SeSiSr₃ (Imma) | PBE0 | calculated E_g (direct): 1.569 eV
C₁₀H₁₀Br₆IN₂P (C2/m) | GW (G₀W₀@r2SCAN) | calculated E_g (direct): 3.105 eV
GaIn₇S₄Se₄ (P3m1), +1.5% biaxial strain in the (0001) plane | HSE06+D3(BJ) | calculated E_g (direct): 1.124 eV
Ga4P3Bi (I-42m) | HSE | calculated E_g (direct): 1.241 eV
Ca₃O₆Sc₂ (I4/mmm), on the lattice of Ca3Ga2O6 | DD-PBE0 | calculated E_g (direct): 5.108 eV
Cd₃Pb₃SSe₅ (P3m1) | HSE | calculated E_g (direct): 1.950 eV
cubic indium germanate | r²SCAN | calculated E_g (direct): 2.087 eV; vs expt.: In2Ge2O7 (C2/m): band gap 4.43 eV
AlAs₂In (P3m1) | HSE06@PBE | calculated E_g (direct): 1.164 eV
Ag₂BaMgO₈V₂ (P-3), -0.8% uniaxial strain along [0001] | SCAN | calculated E_g (direct): 3.363 eV
Pb₄SnTe₅ (Imm2), on the lattice of Cd4SnTe5 | EV93 | calculated E_g (direct): 0.540 eV; vs expt.: Pb0.8Sn0.2Te (alloy, Fm-3m): band gap 0.21 eV (300 K, p-type, near-surface region, from extrapolation of capacitance curve, electrolyte capacitance-voltage)
beta-bismuth oxide, +0.5% biaxial strain in the (001) plane | HSE | calculated E_g (direct): 2.646 eV; vs expt.: unstrained Bi2O3 (β, tetragonal, P-421c): band gap 2.58 eV
C₆N₆O₃ (P2₁), at 6 GPa | HSE06+D3 (remark: doubtful: it relaxed to a cell whose proportions differ from the given one's by over 8%) | calculated E_g (direct): 3.896 eV
LiCd2GaS4 (I-4) | HSEsol | calculated E_g (direct): 2.880 eV
C14H14Cl2HgN2O (P-1) | HSE06+D3 | calculated E_g (direct): 3.051 eV
AlAsSSe₃ (P1) | GW (G₀W₀@r2SCAN) | calculated E_g (direct): 2.650 eV
Hf₂SSe₅Ti (P3m1), +1.5% biaxial strain in the (0001) plane | vdW-DF3-opt1 (remark: doubtful: the gap is so narrow that the bands may be crossed or inverted) | calculated E_g (direct): 0.192 eV
Cl₂O₂Se (Fdd2), at 4 GPa | HSE06+D3 | calculated E_g (direct): 4.300 eV
C₇H₆P₂ (P2₁) | HSE06+D3 | calculated E_g (direct): 3.257 eV
Ga₂InN₆Sc₃ (Amm2) | HSE | calculated E_g (direct): 2.038 eV
beta-MoSi2 (P6222) | LDA (remark: doubtful: the gap is so narrow that the bands may be crossed or inverted) | calculated E_g (direct): 0.506 eV
GeO₄Si (I4₁md), +3% biaxial strain in the (001) plane, other dimensions held | r2SCAN0 | calculated E_g (direct): 5.894 eV
silicon (Si) (C2/m), +3.6% biaxial strain in the (010) plane, other dimensions held | GFN1-xTB (tight binding) | calculated E_g (direct): 0.749 eV; vs expt.: unstrained Si (phase not stated): smallest direct gap 3.4 eV (4.2 K, at Γ point)
Cd₄GeO₈Si (P2/m) | GW (G₀W₀@r2SCAN) | calculated E_g (direct): 2.211 eV
Cd₅P₄Sr (P-3m1) | HSEsol | calculated E_g (direct): 0.865 eV